Simulation summary

oxidation of the Si-H bond in the SiGe cluster model Si(GeH3)2F-H by aqueous peracetic acid, stepwise oxidation mechanism, 3 additional explicit waters, etchant concentration 1 mol/L by ωB97M-V/C-PCM//B3LYP-D4 (remark: this method missed its lab check) -> Gibbs energy barrier at 25 °C (largest rise from the reactants or any minimum reached first) 97.0 kJ/mol, log10 of the Eyring rate per bond in s⁻¹ (25 °C, 1 mol/L of etchant) -4.2
Sr-site-substituted SrTiO3 in the perovskite structure (7 Ca per 8 f.u.), one special quasirandom structure relaxed to zero stress, space group Pm, pseudocubic a ≤ b ≤ c by r2SCAN+rVV10 (remark: not checked against measurements; functionals disagree on how polar it is; omits the quantum motion that keeps real SrTiO3 non-polar; includes local shifts around the defects) -> mean polar displacement of Ti along a 0.000 Å, mean polar displacement of Ti along b 0.019 Å, mean polar displacement of Ti along c 0.029 Å
amorphous Si3N4 with surface densities of 4.3 NH2 and 4.3 NH per nm², reaction [C2H2N3]* + MoO2Cl2 → Cl* + [C2H2N3]MoO2Cl at a full inhibitor layer of 1,2,4-triazole (bound by triazole + NH2* → C2H2N3* + NH3; 3.4 per nm²), in-plane cell area 1.16 nm², pressure of the gas 10 Pa by transition-state theory on ωB97M-V//r2SCAN+rVV10 (remark: not checked against measurements; an unconfirmed saddle; its edge-sharing tetrahedra may be unusually reactive; one patch of a glass that a learned potential made; the slab has a lower form; with estimated vibrations) -> log10 of the net rate per site in s⁻¹, ignoring competing reactions (250 °C) -5.2, log10 of the net rate per site in s⁻¹, ignoring competing reactions (400 °C) -4.2, log10 of the net rate per site in s⁻¹, ignoring competing reactions (550 °C) -3.5
splitting of cyclo[CH2CH2CH2CHCHCH] into cyclohexa-1,3-diene and atomic hydrogen on rhodium (211) (all species adsorbed), chd: 1,3-cyclohexadiene by harmonic transition-state theory on RPBE//rev-vdW-DF2 -> log10 of the forward rate constant in s⁻¹ (200 °C) 9.0, log10 of the forward rate constant in s⁻¹ (300 °C) 9.7, log10 of the forward rate constant in s⁻¹ (400 °C) 10.2, log10 of the backward rate constant in s⁻¹ (300 °C, per site at unit coverages) 7.4
wurtzite-type GaN with calcium substituted on 16.7% and titanium on 16.7% of the cation sites, (0001) film, -2% biaxial strain, one Ga32Ca8Ti8N48 SQS by PBEsol (remark: not checked against measurements) -> lattice constant a 3.234 Å, lattice constant c 5.342 Å
low-density a-InGaZnO4 (ρ = 5.24 g/cm³), In atom (neighbours O at 2.11, 2.12, 2.14, 2.19, 2.24 and 2.36 Å; nearest metal Ga at 3.00 Å; 5.23 Å from the defect) at an O vacancy (charge +1; the missing O was bonded to 1 In and 2 Zn; nearest metals Zn at 1.7 Å, In at 2.2 Å, Zn at 2.3 Å, Zn at 3.7 Å and In at 4.0 Å) by HSE06 on r2SCAN geometries (remark: a learned potential made the glass; this form is never the stable one in HSE06) -> net s spin on the atom (in its PAW sphere) 0.004 electrons, net p spin on the atom (in its PAW sphere) 0.003 electrons, net d spin on the atom (in its PAW sphere) 0.002 electrons
the reaction Ru(EtCp)(dmpd)* → Ru(cyclo[C(CHCH3)CHCHCHCH])(dmpd)* + H* on Ru(0001) precovered with 1.3 (EtCp) per nm², 1.59 nm² cell, dmpd: 2,4-dimethylpentadienyl by rev-vdW-DF2 (remark: this method missed its lab check on clean surfaces' barriers) -> activation barrier from the adsorbed reactant 0.46 eV, energy of the transition state less that on the clean surface, both relative to the gas 0.45 eV
sulfur as an impurity at the asymmetrical 52.2° (3 -4 0)//(2 -11 10) boundary (Σ = 75) in b.c.c. tungsten, lowest-energy configuration from the search, coverage 2.66 nm⁻² by PBEsol + Landauer transport (remark: the same calculation in r2SCAN missed its lab check on pure metals' clean boundaries) -> specific resistance added to the clean boundary's 0.22 fΩ m², specific resistance 1.69 fΩ m², mean electron reflection probability (incident from the (3 -4 0) grain) 59.9 %, mean electron reflection probability (incident from the (2 -11 10) grain) 60.5 %, Landauer conductance per area 0.3554 ×10¹⁵ S/m²
am-SiO2 with a surface concentration of 4.1 Si-CH3 moieties per nm², C atom (in a molecule with no bond to the surface; bonded to 3 C and Hf; one of 2 alike) of intact adsorbed Hf(MeCp)2Me(OMe), surface concentration Γ = 0.69 nm⁻² by r2SCAN on r2SCAN+rVV10 geometries (remark: one small patch, and a learned potential made the glass) -> Bader charge of C (ground state) -0.15 e, Bader charge of C (with the core hole, counting its charge) -1.27 e, adsorbate's gain of Bader electrons with the core hole (which overstates the charge transfer) 0.04, range of the initial-state C 1s shifts over the like atoms (highest less lowest) 0.25 eV
Mg on the Sc sublattice at the Σ5 (210)[001] symmetric tilt GB of Cu3Au-type Al3Sc, most stable solute configuration, Γ = 1/1.12 atoms/nm² by r2SCAN -> shortest Mg-Al distance from the solute 2.90 Å, shortest Mg-Sc distance from the solute 3.90 Å, Voronoi volume of the Mg solute 20.8 Å³
gas-phase electron-impact dissociative ionization e + C2H3 → CH2⁺ + CH + 2e, parent molecule: vinyl radical by r2SCAN-D4//ωB97X-D3(BJ) (remark: not checked against measurements) -> thermochemical threshold energy at 0 K 17.72 eV
InGaZnO4 (R3m) with Ti on 11.1% of the Ga sites (1.4×10²¹ cm⁻³), crystal with Ga and Zn in separate layers, periodic array of neutral dopants, at the undoped r2SCAN lattice, no spin-orbit coupling by r2SCAN (remark: the same calculation in HSE06 missed its lab check) -> optical effective mass along c (undoped host with as many electrons in rigid bands) 0.519 m_e, optical effective mass perpendicular to c (undoped host with as many electrons in rigid bands) 0.444 m_e
initially bare Cu(111), after adding 9.1 Cl per nm², one impact of a neutral 25 eV Ar atom, incident along the normal, aimed at a point 0.1 Å from the middle of the widest gap between the top atoms, on a line that passes 0.09 Å from Cu 0.5 Å below the top and 1.39 Å from Cu 2.5 Å below the top, slab at 0 K, depths below the host's highest atom, negative above it by r2SCAN molecular dynamics (remark: one trajectory, not a mean) -> kinetic energy of the slab (at 1.2 fs) 0.00 eV, kinetic energy of the slab (at 7.1 fs) 0.00 eV, kinetic energy of the slab (at 13 fs) 0.00 eV, kinetic energy of the slab (at 19 fs) 0.01 eV, kinetic energy of the slab (at 25.5 fs) 1.21 eV, kinetic energy of the slab (at 28.3 fs) 6.92 eV
orthorhombic AuCa3 (space group Pnma), at the r2SCAN equilibrium geometry, lattice constants ordered c < a < b by HSE06 -> ballistic conductance per area (across the (111) plane) 0.364 ×10¹⁵ S/m²
gallium(III) nitride, complex of a boron atom occupying a gallium lattice site and a gallium vacancy defect, total spin moment of 2 μB in the -1 charge state and 1 μB in the -2 charge state by r2SCAN (remark: such values missed their lab check) -> emission width at 0 K (electron capture at charge -1) 0.33 eV, emission width at 0 K (hole capture at charge -2) 0.30 eV
ferroelectric lithium metatantalate (space group R3c), phosphorus atom occupying an oxygen lattice site by r2SCAN with HSE06 band edges (remark: a further charge may be stable; this method missed its lab check) -> highest stable charge 7 e, lowest stable charge -1 e
the product complex of the gas-phase reaction HfCpCl3 + Si(OCH3)(OSiH3)3 → Hf(OSi(OSiH3)3)Cl3 + cyclo[CH(CH3)CHCHCHCH], singlet; second reactant: a molecular model of a methoxy group; surface modeled: silica by ωB97X-D3(BJ) -> C-C distance (bond that the reaction forms) 1.53 Å, C-C Mayer bond order (bond that the reaction forms) 1.07
a 5-atom Mo cluster on Al(111), lowest form found, unreacted with the surface by r2SCAN+rVV10 (remark: this method missed its lab check; rests on an intact structure that is metastable against reacting with the surface) -> binding energy per atom against isolated adatoms (positive if bound) 1.44 eV, energy to detach one atom as an isolated adatom 1.79 eV, energy per atom relative to the bulk metal 1.96 eV, binding energy per atom against free atoms (positive if bound) 4.03 eV, energy to split into adsorbed clusters of 3 and 2 atoms 1.74 eV
Mo(CH3)F5* on Mo(111) by optB88-vdW//rev-vdW-DF2 (remark: the same calculation in rev-vdW-DF2 missed its lab check) -> formation energy (against Mo(s), CH4(g), HF(g) and H2(g)) -5.12 eV
fluorinated wurtzite ZnO(10-10), with 11.9 F per nm², reaction Zn(tfac)* + F* → Zn vacancy + ZnF(tfac)(g) (tfac = trifluoroacetylacetonate) at a top Zn atom (originally bonded to 4 F and 1 O), 1.34 nm² cell by rev-vdW-DF2//r2SCAN+rVV10 (remark: not checked against measurements; the surface is metastable, as it has a lower form) -> desorption energy of the etch product 2.05 eV
substrate-free HfO2 film with a thickness of 8 cation layers, cut parallel to the (001) plane of the polar Pca21 crystal, c is the polar axis, no adsorbates, in-plane lattice allowed to relax, areas and surface polarity labels refer to the as-cut slab by LDA on r2SCAN+rVV10 geometries (remark: not checked against measurements) -> energy of the crystal that it was cut from relative to the bulk monoclinic (P21/c) phase 48.6 meV per cation
gas-phase electron-impact dissociative ionization e + Rh(C2H4)2 → Rh(C2H4)⁺ + C2H4 + 2e by r2SCAN-D4//ωB97X-D3(BJ) (remark: not checked against measurements) -> thermochemical threshold energy at 0 K 8.82 eV
amorphous In-Ga-O with In:Ga = 3:1, O atom (bonded to 3 In and 1 Ga; 3.06 Å from the defect) at an O vacancy holding two H (charge +2; as one H on metal and a hydroxyl; the missing O was bonded to 1 In and 2 Ga; nearest metals Ga at 1.7 Å, Ga at 2.2 Å, In at 2.4 Å, In at 3.2 Å and Ga at 3.4 Å) by HSE06 on r2SCAN geometries (remark: such values missed their lab check; a learned potential made the glass; includes a lasting rearrangement of the glass) -> quadrupole coupling C_Q of ¹⁷O 1.26 MHz
Si(100)-(2×1), with one H on each dimer atom, Al atom (in C4H10AlO; bonded to O and C, and to Si of the surface) of the adsorbed product of the step Si-H* + AlMe2(OiPr) → Si-AlMe(OiPr)* + CH4, coverage 0.85 per nm² by PBEsol ΔSCF on r2SCAN+rVV10 geometries (remark: not checked against measurements; the product may have lower forms) -> core-level Al 2p3/2 binding-energy shift (relative to Al bonded to O and 2 C in gaseous AlMe2(OiPr)) -1.28 eV
Ir (space group Fm-3m), B trapped at a vacancy, vacancies in equilibrium, under 1 bar each of B2H6 and H2, if no compound forms by r2SCAN (remark: not checked against measurements; beyond the dilute limit, so only a formal value) -> log10 of the solubility in B atoms per host atom (800 °C) -0.3
hexagonal ZnLiGe (space group P-6m2), at the r2SCAN equilibrium geometry by r2SCAN + Boltzmann transport with a constant mean free path (remark: not checked against measurements) -> transverse orbital magnetoresistance Δρ/ρ (averaged over three axes, with field times mean free path at 100 T nm) 1.3 %, transverse orbital magnetoresistance Δρ/ρ (averaged over three axes, with field times mean free path at 1000 T nm) 39 %, longitudinal orbital magnetoresistance Δρ/ρ (averaged over three axes, with field times mean free path at 100 T nm) 0.28 %, longitudinal orbital magnetoresistance Δρ/ρ (averaged over three axes, with field times mean free path at 1000 T nm) 7.5 %
TiO2 (rutile), (110) film strained 25% of the way to the lattice of MoO2, space group Imma by HSE06 on r2SCAN+rVV10 geometries (remark: not checked against measurements) -> theoretical band gap 3.4 eV
SiH3N(CH3)2 adsorbed on Si-terminated CoSi2(111) precovered with 16.1 Si per nm², 1.12 nm² cell by optB88-vdW//rev-vdW-DF2 (remark: the same calculation in rev-vdW-DF2 missed its lab check on clean surfaces) -> adsorption energy (negative if bound) -0.82 eV, change in adsorption energy from the clean surface (positive if weaker) 0.22 eV
wurtzite-type AlN with lutetium substituted on 8.33% of the cation sites, (0001) film, -1% biaxial strain, one Al44Lu4N48 SQS by LDA (remark: the same calculation in r2SCAN+rVV10 missed its lab check) -> electromechanical coupling kt² 7.9 %
post-reaction complex of the ligand exchange Ga(C2H5)3 + SiH2Cl2 → Ga(C2H5)2Cl + SiH2ClCH2CH3 in the gas phase, singlet state by ωB97X-D3(BJ) -> Ga-C distance (bond that the reaction breaks) 4.42 Å, Ga-C Mayer bond order (bond that the reaction breaks) 0.00, Si-Cl distance (bond that the reaction breaks) 3.51 Å, Si-Cl Mayer bond order (bond that the reaction breaks) 0.04, Ga-Cl distance (bond that the reaction forms) 2.21 Å, Ga-Cl Mayer bond order (bond that the reaction forms) 0.92
gas-phase reaction Ru(cyclo[CHCHCHCHN])(EtCp) + Si(OH)(OSiH3)3 → Ru(EtCp)(OH) + Si(OSiH3)3(cyclo[NCHCHCHCH]), second reactant: a molecular model of a lone silanol; surface modeled: silica by transition-state theory with Eckart tunneling on ωB97M-V//ωB97X-D3(BJ) (remark: not checked against measurements; in ωB97M-V at 300 °C it's limited by the products' separation, so only an upper bound) -> log10 of the rate constant in cm³ molecule⁻¹ s⁻¹ (100 °C, high-pressure limit) -39.7, log10 of the rate constant in cm³ molecule⁻¹ s⁻¹ (200 °C, high-pressure limit) -33.2, log10 of the rate constant in cm³ molecule⁻¹ s⁻¹ (300 °C, high-pressure limit) -28.9, log10 of the rate constant in cm³ molecule⁻¹ s⁻¹ (400 °C, high-pressure limit) -26.0
SiO2 on polar 4H-SiC surfaces, Si atom (bonded to 1 F at 1.57 Å and 3 O at 1.60 to 1.62 Å; bonded to the added F; 3.7 Å into the amorphous SiO2 from the interface at the Si face (0001) of 4H-SiC) at an O dangling bond (backed by one Si) with F in place of the O (charge 0; 3.3 Å into the amorphous SiO2 from the interface at the Si face (0001) of 4H-SiC) in a stack by HSE06 (remark: one small model of the interface) -> intrinsic-atomic-orbital (IAO) charge of Si (ground state) 1.90 e